Computed values

| Compound | Case | Functional | Remark | Initial-state indium 1s core-electron binding energy minus its mean value in the film without defects [eV] | In 1s binding energy shift without final-state effects, relative to the same atom in the absence of the defect [eV] |
|---|---|---|---|---|---|
| InGaZnO4 in the amorphous state | In atom (bonded to 6 O; 3.64 Å from the defect) at an O vacancy (charge +2; the missing O was bonded to 2 In, 1 Ga and 1 Zn; nearest metals In at 2.3 Å, In at 2.3 Å, Zn at 2.5 Å, Ga at 2.9 Å and Ga at 3.2 Å) | r²SCAN | not checked against measurements; a learned potential made the glass; without the cell's charged background, about 0.2 eV higher per unit of positive charge; with the core hole its sign may differ | 0.14 | 0.17 |